DFT results

r²SCAN ΔSCF predicts that an In atom (with a share of the trapped electrons; neighbours O at 2.13, 2.21, 2.24, 2.26 and 2.33 Å; nearest metal In at 2.81 Å; 2.71 Å from the defect) at interstitial H (charge -1; as a hydroxyl; nearest metals Ga at 2.3 Å, In at 2.4 Å, Zn at 2.7 Å, In at 2.7 Å and Zn at 2.8 Å) in amorphous In-Ga-Zn oxide (In:Ga:Zn = 2:1:2) (remark: not checked against measurements; a learned potential made the glass; it may ionize in a larger cell; metals trap two of the electrons, and in HSE06 such forms are almost never as stable as charge +1; without the cell's charged background, about 0.2 eV higher per unit of positive charge) has a XPS chemical shift ΔEb of the In 3d level relative to its mean in the defect-free film of -0.30 eV.

RPBE//rev-vdW-DF2 predicts that AlH2Br* -> AlH2* + Br* on γ-TiAl(110) with Al termination (remark: a bond is so stretched that an adsorbate may be little more than its pieces) has a reaction barrier measured from the adsorbed reactant of 0.45 eV.

HISS predicts that near-interface V_O, SiO2 on the polar faces of GaN (5.9 Å into the amorphous SiO2 from interface 2, the N face, (000-1), of GaN against SiO2, at a site bonded to 2 Si) (remark: one site in one model; shallow levels aren't counted; includes a wider rearrangement of the stack) has a stable defect charge at EF − EV = 0, with EV that of GaN of 2 e and a stable charge state for the Fermi level at the GaN conduction band minimum of 0.00 e.

DFT (LDA) gives perovskite-phase SrTiO3 with La occupying 1 of the Sr sites and Ga occupying 1 of the Ti sites in 8 formula units (one quasi-random cell, stress-free, space group P1, pseudocubic axes a ≤ b ≤ c, single domain at 0 K and fixed strain) (remark: the same calculation in r2SCAN+rVV10 missed its lab check; functionals disagree on how polar it is; the cell is polar, so this may be a frozen ferroelectric's response; omits the quantum motion that keeps real SrTiO3 non-polar) a min. principal dielectric constant (static) of 170, a middle eigenvalue of the static dielectric tensor of 187 and a static dielectric constant εs (largest principal component) of 276.

HSE06-D3//r²SCAN+rVV10 gives WCl5 on α-cristobalite SiO2(101) with 4.9 single silanols per nm² (coverage 0.61 per nm², intact) (remark: the same calculation in r2SCAN+rVV10 missed its lab check) an energy of adsorption, negative when adsorption is favorable of -1.18 eV.

scalar-relativistic LDA gives an isolated pair of neutral Xe and Os atoms (lowest electronic state found, head-on collision, by centre-of-mass energy) (remark: not checked against measurements) a classical turning point at 300 eV of 1.017 angstrom, a classical turning point at 1000 eV of 0.762 angstrom and a classical turning point at 3000 eV of 0.561 angstrom.

PBE0-D3(BJ)/SMD//B3LYP-D4 gives the aqueous cleavage of the Si-O bond of Si(OH)3-OAl(OH)3⁻ (a cluster model of a silicate of Al) by H3PO4 (3 further explicit waters, etchant at 1 mol/L, associative path) (remark: this method missed its lab check; the change with temperature is unreliable; the metal has fewer neighbors than in many solids, so may react far more easily than its film; the metal may hold too few waters; forms with a further bridge, which can be much lower, were left out) a log10 of the per-bond transition state theory rate in s⁻¹ at 80 °C in 1 M etchant of 1.0 and a log10 of the per-bond transition state theory rate in s⁻¹ at 160 °C in 1 M etchant of 2.7.

DFT-HSE06 predicts that the carbon interstitial (C_{i}) in wurtzite AlN (space group P6_3mc) (charge 0, spin 1, about Cs symmetry, nucleus: C with 1 N at 1.31 Å and 3 Al at 1.91 to 2.27 Å, part of the defect and with the most spin) (remark: the ground state is unsure) has an isotropic HFCC for ¹³C of 10.0 MHz, an axial component b of the carbon-13 hyperfine tensor (A∥ = a + 2b) of -20.4 MHz, a spin density integrated over the atom's Voronoi cell of 0.802 electrons, a s-orbital spin population in the atom's PAW sphere of 0.017 electrons and a p-orbital spin population in the atom's PAW sphere of 0.418 electrons.

G0W0 from r²SCAN + r²SCAN relaxation energies predicts that Se on O's site in monoclinic HfO2 (space group P21/c) (on the 4e site with 3 Hf + 1 O neighbours at a mean 2.19 Å) (remark: the host's gap may be too narrow; the carriers probably lie mostly on the host's atoms; not converged with the cell's size; not checked against measurements) has an ε(0/+2) − Ev of 2.35 eV.

r²SCAN+rVV10//rev-vdW-DF2 gives an adlayer of atomic Ti on Si-terminated C49-TiSi2(021) (axes a < c < b) (1.36 nm² cell) (remark: not checked against measurements; lies above a mixture of thinner and denser layers in rev-vdW-DF2; may include the slab's own magnetism) an average formation energy per adsorbate with respect to solid Ti, 8.8 adsorbates/nm² of -0.14 eV.

ωB97M-V//ωB97X-D3(BJ) predicts that the unimolecular decomposition SiHBr2I⁻ → Br⁻ + SiHBrI in vacuum (remark: not checked against measurements) has a 0 K dissociation energy of 1.73 eV.

r²SCAN with semicore states gives an O atom (bonded to 1 Ga and 2 Zn at 1.87 to 1.92 Å) in amorphous InGaZnO4 (cooled at 270 K/ps) (defect-free, quenched sample 8) (remark: such values missed their lab check; a learned potential made the glass) an electric quadrupole coupling constant C_Q of the O-17 nucleus of 3.33 MHz.

scalar-relativistic r²SCAN gives a single gas-phase pair of neutral Ne atoms (lowest electronic state found, spin-unrestricted) a net number of unpaired spins at a separation of 0.4 Å of 2, a net number of unpaired spins at a separation of 0.45 Å of 0.00, a net number of unpaired spins at a separation of 0.5 Å of 0.00, a net number of unpaired spins at a separation of 0.6 Å of 0.00, a net number of unpaired spins at a separation of 0.7 Å of 0.00 and a net number of unpaired spins at a separation of 0.8 Å of 0.00.

DFT-PBEsol predicts that interstitial H in a stack of orthorhombic Hf0.5Zr0.5O2 between W(001) electrodes with 6.0 more O per nm² (3.1 Å inside the electrode from interface 2, 7.5×10¹³ per cm²) (remark: one site in one model; only its sign was checked against measurements) has a ΔSBH for electrons (positive = increase in effective work function) of 0.00 eV.

r²SCAN-D4/SMD//B3LYP-D4 with no outer waters gives the reaction [Co(H2O)6]²⁺ + CH4N2S ⇌ [Co(CH4N2S)(H2O)5]²⁺ + H2O in aqueous solution (ligand, in any protonation state: thiourea) (remark: the same calculation in ωB97M-V/SMD missed its lab check; the method's mean absolute error on like measurements is 8.8 log units) a log10 of the association constant at 25 °C of 1.1.

DFT-r2SCAN gives a fluorine–oxygen defect pair (F_{i}–O_{i}) in diamond cubic Si (charge -1, Cs symmetry, local vibrational mode: the highest of 2, an asymmetric Si-O-Si stretch) a proportion of the vibrational mode's kinetic energy localised on the oxygen of the defect of 0.77, a kinetic energy fraction of the mode localized on the larger contributor of the 2 Si neighbors at 1.65 Å from the defect O of 0.12, a kinetic energy fraction of the mode localized on the smaller contributor of the 2 Si neighbors at 1.65 Å from the defect O of 0.11 and a tilt of the defect O atom's oscillation direction away from ⟨111⟩ of 7 °.

DD-PBE0 on r²SCAN+rVV10 geometries predicts that Zn-doped anatase TiO2 with 2 Zn substituting for Ti and 2 oxygen vacancies per 8 formula units (lowest arrangement found, stress-free, space group P21) (remark: not checked against measurements; the anatase cell is probably only metastable; the anatase cell is partly reconstructed) has a calculated energy gap of 4.68 eV.

CCSD(T)//ωB97X-D3(BJ) gives H-atom loss on electron ionization of gaseous AlHBr2 (products: AlBr2⁺ + H + 2 e⁻) (remark: not checked against measurements) a thermochemical threshold Eth(0 K) of 11.07 eV.

DD-r²SCAN gives an yttrium substitutional on silicon (Y_{Si}) in β-Si3N4 (space group P6_3/m) (net spin 1 μB at charge -2 and 0 μB at charge -3, in a metastable form at charge -2) (remark: one charge is never the lowest (negative U)) an offset ΔQ of the potential energy curve minima for charge states -2 and -3 of 4.00 amu^½ Å and a largest atomic displacement between the -2 and -3 charge states of 0.56 angstrom.

RPBE on rescaled r²SCAN geometries gives a single H atom inserted into amorphous Cu50Zr50 (mean over cells, most stable site half filled in equilibrium with ideal H2 gas) (remark: the same calculation in r2SCAN missed its lab check on diffusion barriers; a learned potential made the glass) a log₁₀(p/bar) of the gas at 25 °C of -15.7, a log₁₀(p/bar) of the gas at 100 °C of -11.2 and a log₁₀(p/bar) of the gas at 400 °C of -3.0.

rev-vdW-DF2 gives BH3 on the (10-15) surface of ruthenium a ΔZPVE on adsorption of -0.03 eV, a Bader net charge Q_ads of -0.39 e, an adsorption-induced work function change at a coverage of one adsorbate per 1.35 nm² of -0.02 eV and a largest harmonic frequency of the adsorbed species of 1756 cm-1.

PBE0-D3(BJ) predicts that the gas-phase reaction Pb(OMe)4 → Pb(OMe)3 + OMe has a Pb-O bond length to the leaving ligand in the reactant of 2.058 angstrom, a total Mayer-Wiberg bond order to the leaving ligand of 0.70, a relaxed force constant of the bond that breaks of 253 N/m, a Σq_Bader over the atoms of the leaving ligand, reactant state of -0.51 e and a De to unrelaxed fragments of 193 kJ/mol.

PBE0-D3(BJ)//ωB97X-D3(BJ) gives gaseous SiHF (name: fluorosilylene) (remark: not checked against measurements) a vertical electron affinity (VEA) of 0.78 eV and an anion VDE of 0.95 eV.

r²SCAN+rVV10 predicts that HfO2 (polar orthorhombic Pca2₁) doped with Ba on 3.12% of the cation sublattice and charge-balanced by vacancies on 1.56% of O sites ((001) film at -3% biaxial strain, one quasi-random Hf31BaO63 cell) has an average Bader charge of Ba of 1.51 e, an average Bader charge of Hf of 2.71 e and an average Bader charge of O of -1.36 e.

r²SCAN-D4//ωB97X-D3(BJ) predicts that the gas-phase dissociative ionization e⁻ + RuCl3Br → RuCl2Br⁺ + Cl + 2 e⁻ (remark: not checked against measurements; a ground state's spin is unsure) has a thermochemical threshold Eth(0 K) of 11.72 eV.

r²SCAN-D4/SMD//B3LYP-D4 with 12 explicit outer waters gives the aqueous equilibrium [Ti(H2O)6]³⁺ ⇌ [Ti(OH)(H2O)5]²⁺ + H⁺ (remark: the same calculation in ωB97M-V/SMD missed its lab check; the method's mean absolute error on like measurements is 2.6 log units) an acidity constant pK_a at 25 °C of -0.9.

optB88-vdW//rev-vdW-DF2 predicts that Si3H8* + Cl* -> SiH3SiH2SiH2* + HCl* on Co/Si-terminated CoSi (100) (remark: the same calculation in rev-vdW-DF2 missed its lab check; an adsorbate has partly split) has an activation barrier with respect to the separately adsorbed reactants of 1.15 eV.

ωB97M-V//ωB97X-D3(BJ) gives gaseous Cu(dmap)Cl (dmap: 1-dimethylamino-2-propoxide) a 2S + 1 of the lowest-energy spin state of 2.

DFT-PBEsol gives cobalt hopping between interstitial positions in corundum (Al2O3) (path: the lowest for long-range travel within one plane, charge +1) (remark: the supercell may bias an open shell's anisotropy; not checked against measurements) a strain derivative of the migration barrier for biaxial strain in the (001) plane (tensile positive) of -92 meV/%, a lowest (signed) strain coefficient of the migration energy among orientations, under uniaxial tension along [100] of -87 meV/% and a maximum strain derivative of the migration barrier over orientations, uniaxial stress along [100] (tensile strain positive) of 4 meV/%.

B2GP-PLYP-D3(BJ)//ωB97X-D3(BJ) predicts that the gas-phase dissociative electron attachment e⁻ + VCl3(OEt) → VCl3 + OEt⁻ (remark: not checked against measurements) has a thermochemical threshold Eth(0 K) of 2.05 eV.

rev-vdW-DF2 predicts that CH3NC(CH3)NC adsorbed on Al/Rh-terminated RhAl(110) (remark: this method missed its lab check) has an E_f [CH4(g)/NH3(g)/H2(g) reference] of 4.62 eV.

rev-vdW-DF2//r²SCAN+rVV10 predicts that a neutral In atom on Si's site in clean antimony-terminated silicon (001) surface, 2×1 (2.36 nm² cell) (remark: r2SCAN+rVV10 missed its lab check) has a segregation energy to the 2nd atomic layer from the 9th (negative = energetically favored) of -0.78 eV, an energy of the atom in the third layer between the dimer rows relative to the ninth layer of -0.50 eV, a segregation energy from the ninth to the fourth atomic layer (between the dimer rows), negative if favourable of -0.33 eV, an E_seg(9→4), site below a dimer row, negative = favourable of 0.14 eV and a ΔE(9→6), negative when favorable of -0.04 eV.